DFT results

Compound; System; Theory; Quadrupole coupling eQVzz/h of ⁶⁷Zn [MHz]; Net spin on the atom (in its Voronoi cell) [electrons]
ZnO (zinc oxide); Li_Zn–Na_Zn pair, charge -1, spin 1/2, about C1 symmetry, nucleus: Zn with 4 O at 1.95 to 1.99 Å, 1.99 Å from the atom with the most spin; PBEsol on HSE06 geometries; 8.89; 0.014